DFT results

Nb6RhW (I4/mmm, no. 139), V_Nb[0] defect (8-fold site), calculated in a cell of 32 atoms
functional: r2SCAN+SOC
DOS within ~0.4 eV of EF: 0.845 states/eV per atom

GaLiO8Rh4 (F-43m, no. 216), Rh_Ga[0] defect, calculated in a cell of 56 atoms
functional: BLYP
total magnetization of the cell: 2 μ_B
maximum local spin moment: 1.555 μ_B

RuV4W (P4/mmm, no. 123), (101)-oriented surface, film thickness 11.3 Å
functional: r²SCAN
surface energy σ: 3.23 J/m^2

Nb8RuAl3C4 (Imm2), neutral Ru interstitial, 32-atom cell
functional: PBEsol
DOS within ~0.4 eV of EF: 0.466 states/eV per atom

C5Nb2WZr2 (Cm, no. 8), V_C[0] defect (site 2 of 5), relative to the pure elements, supercell of 30 atoms
functional: MACE-MPA-0 (machine-learned potential)
E_form: 0.35 eV

Pd7Pt3 (C2/m, no. 12), (100)-oriented surface, film thickness 13.7 Å
functional: HSE06
DOS within ~0.2 eV of EF: 1.109 states/eV per atom

AgBSe2 (P-1, no. 2)
functional: LDA
harmonic mean of the directional hole effective masses: 0.592 m₀

Ni3RhTa2 (Amm2, no. 38)
functional: RPA@r2SCAN
remark: doubtful: it includes the strain energy of another functional's geometry
ΔHf: -0.33 eV per atom

Au2SbSn2 (Cmc21, no. 36), Cd_Sn defect (next to 3 Au and 1 Sb), 1 out of 12
functional: LDA
DOS within ~0.4 eV of EF: 0.381 states/eV per atom

AsAu3Mg4 (R-3m, no. 166)
functional: r²SCAN
DOS within ~0.4 eV of EF: 0.255 states/eV per atom

GeLaTi (P4/nmm, no. 129), (100)-oriented surface, film thickness 4.1 Å
functional: HSE06
work function: 2.65 eV

Ga3O14SbSi2Sr3 (P321, no. 150), Cd_Ga defect, 1 out of 6
functional: r2SCAN+rVV10
energy of substitution: 4.70 eV

HfN4Nb2V (P3m1, no. 156), Hf_Nb[0] defect (site 1 of 2), calculated in a cell of 32 atoms
functional: r²SCAN
DOS within ~0.4 eV of EF: 0.317 states/eV per atom

CN6Nb4Ta3 (P3m1, no. 156), As_N defect (site 1 of 6), 16.7% As-doped
functional: HSE06
DOS within ~0.4 eV of EF: 0.200 states/eV per atom

MnPdPt3Zn3 (Pmmm)
functional: r²SCAN
mean Pt–neighbor distance (12 nearest neighbors): 2.739 Å

NaSSbSe (P2/m, no. 10)
functional: HSE06
cell volume per atom: 24.2 Å³ per atom

La2NiAu2 (C2/m), (010) surface, 6.0 Å film
functional: AM05
DOS within ~0.2 eV of EF: 0.826 states/eV per atom

AgAuBr4Cu4I4 (Imm2, no. 44)
functional: MS-PBEl
remark: doubtful: it includes the strain energy of another functional's geometry
ΔHf: -0.15 eV per atom

Ge3Si2Sn2 (Cm, no. 8), In_Sn defect (site 2 of 4), 1 out of 12
functional: LDA
remark: doubtful: it includes the strain energy of another functional's geometry
energy of substitution: 0.25 eV

Ti3Ni (Pm-3n)
functional: r²SCAN
DOS within ~0.4 eV of EF: 1.226 states/eV per atom

Mg5PtRh4 (P4/mmm, no. 123)
functional: r²SCAN
DOS within ~0.4 eV of EF: 0.498 states/eV per atom

AsScY (P4/nmm, no. 129), (101)-oriented surface, film thickness 7.2 Å
functional: r²SCAN
work function: 2.41 eV

AlNiPPd4 (P4/mmm, no. 123), Zn_Pd defect, 1 out of 16
functional: MACE-MPA-0 (machine-learned potential)
energy of substitution: 0.65 eV

GaOZr3 (Cmcm, no. 63)
functional: PBEsol
ΔHf: -1.47 eV per atom

Al4Ir2NiRu (P4mm, no. 99), (110)-oriented surface, film thickness 10.5 Å
functional: MACE-MPA-0 (machine-learned potential)
surface energy σ: 1.97 J/m^2

SSb2Te2 (Cm, no. 8), V_Sb[0] defect (site 4 of 4), relative to the pure elements, supercell of 30 atoms
functional: HSE06+D3(BJ)
remark: doubtful: it includes the strain energy of another functional's geometry
E_form: 2.28 eV

BaSrIn2P2 (Imma)
functional: HSE06
ΔHf: -0.77 eV per atom

Au2PdZn6 (C2/m, no. 12), (100)-oriented surface, film thickness 16.7 Å
functional: PBEsol
DOS within ~0.2 eV of EF: 0.305 states/eV per atom

Au6Ba2GaZn (R-3m, no. 166), (11-20)-oriented surface, film thickness 10.3 Å
functional: HSE06
calculated VBM–CBM gap: 0.00 eV

Ga6Ti (P63/mmc, no. 194)
functional: PBEsol
DOS within ~0.4 eV of EF: 0.400 states/eV per atom

Al12V (Im-3, no. 204)
functional: r2SCAN+rVV10
cell volume per atom: 16.3 Å³ per atom

Mo6VW5 (Immm, no. 71), neutral vanadium-on-Mo antisite defect (next to 1 V and 7 W), calculated in a cell of 24 atoms
functional: r²SCAN
DOS within ~0.4 eV of EF: 0.464 states/eV per atom